First-principles data

| Formula | Symmetry | System | Functional | Remark | Result | experimental value |
|---|---|---|---|---|---|---|
| Ni2Mg3 | Cmmm, #65 | - | r2SCAN meta-GGA | - | bulk modulus 66 GPa | - |
| Lu3Ba4NaH6O6 | P2_1/c, #14 | - | a fit to the RPA's screening (on r2SCAN's bands) | - | inverse range of the screening 1.29 Å⁻¹ | - |
| MgGeTeO6 | P42nm | - | r2SCAN+rVV10 | - | formation energy -1.86 eV per atom | - |
| VRb2Se3 | C2/m, #12 | (010) facet | r2SCAN meta-GGA | - | surface energy 0.18 J/m² | - |
| Cs6CdCl8 | Fm-3m | - | r2SCAN+rVV10 | - | formation energy -2.12 eV per atom | - |
| Sc16Ge11I | P-4, #81 | - | r2SCAN meta-GGA | - | bulk modulus 82 GPa | - |
| Sn9PbO20 | P2/c, #13 | - | r2SCAN+rVV10 | - | formation energy -1.85 eV per atom | - |
| W6TaMnSe16 | Amm2, #38 | (100) facet | r2SCAN meta-GGA | - | surface energy 0.04 J/m² | - |
| CsGe8Nb32Te32 | P4/m, #83 | - | r2SCAN+rVV10 | - | formation energy -0.60 eV per atom | - |
| Y3BiTi4O14 | C2/c | - | DFT (PBEsol) | - | volume 11.7 Å³ per atom | - |
| Ir2Os3B | P-6m2, #187 | (0001) facet, slab: large | r2SCAN meta-GGA | - | adsorption energy of N by r2SCAN -1.25 eV; adsorption energy of O by r2SCAN -0.42 eV; adsorption energy of N less that of O by r2SCAN -0.83 eV | - |
| Mo4K3O12 | R-3, #148 | - | HSE06 hybrid DFT | - | calculated least direct gap 2.95 eV; density 3.18 g/cm³; energy above competing phases -4 meV/atom | - |
| Ga16Al15Si2As31 | R3m | - | r2SCANh | - | density 4.46 g/cm³ | - |
| OsSbP | P2_1/c, #14 | (010) facet | r2SCAN meta-GGA | - | surface energy 1.50 J/m² | - |
| Hg2Rh4Mg5 | R-3m, #166 | (0001) facet, another termination | r2SCAN meta-GGA | - | surface energy 1.16 J/m² | - |
| K3GaV2O8 | C2 | - | r2SCAN meta-GGA | - | shear modulus 17 GPa; Young's modulus 44 GPa | - |
| Co7Ge2Si16 | R-3m | - | r2SCAN meta-GGA | - | shear modulus 66 GPa; Young's modulus 173 GPa | - |
| NbCsSBr4 | C2, #5 | - | rev-vdW-DF2 | - | formation energy -1.20 eV per atom | - |
| SnSc2La2SiO | C2/m, #12 | - | r2SCAN meta-GGA | - | shear modulus 50 GPa; Young's modulus 123 GPa | - |
| Bi2Sr5S8 | C2/m, #12 | - | HSE06+D3 | - | volume 26.7 Å³ per atom | - |
| TmYBi2 | P-3m1 | - | r2SCAN meta-GGA | 4f levels left out | calculated band gap 0.00 eV | - |
| Sr23HgSi8O40 | Pmm2 | - | r2SCAN meta-GGA | - | net magnetic moment 0.00 μB per atom | - |
| AgSbTeO6 | P-31c | - | r2SCAN meta-GGA | - | bulk modulus 84 GPa | - |
| post-titanite CaGe2O5 | - | (201) facet, slab: large | the study of adsorption in HSE06 (starting from r2SCAN's structures) | - | adsorption energy of OH by HSE06 1.62 eV | - |
| NbOI3 | C2 | (001) surface | r2SCAN+rVV10 | - | surface energy 0.14 J/m² | - |
| ZnPd2Ti | Fm-3m, #225 | (211) facet | r2SCAN meta-GGA | - | work function 4.09 eV | - |
| CuBe2AlO4 | P-3m1 | - | r2SCAN meta-GGA | - | volume 8.3 Å³ per atom | - |
| CdCu5Ba6Li5Ge4Si2S24 | P1, #1 | - | r2SCAN meta-GGA | - | bulk modulus 47 GPa | - |
| Ta7C8 | Fm-3m, #225 | - | r2SCAN meta-GGA | - | volume 11.7 Å³ per atom | - |
| 2H delafossite AlCuO2 | - | - | r2SCAN+U | - | density 5.12 g/cm³; energy above competing phases -43 meV/atom | AlCuO2 (rhombohedral, R-3m): density = 5.104 g/cm³ (X-ray) |
| SnMgTlKO4 | R3c, #161 | - | r2SCAN meta-GGA | - | density 5.30 g/cm³; energy above competing phases 107 meV/atom; cohesive energy 4.21 eV/atom | - |
| V4Zr4Ge3Si | Pm, #6 | - | r2SCAN meta-GGA | - | largest atomic moment 1.11 μB; magnetisation 0.00 T; size of the spin polarisation at Fermi level 0.00 %; lead of parallel spins over the best other order -23 meV per magnetic atom | - |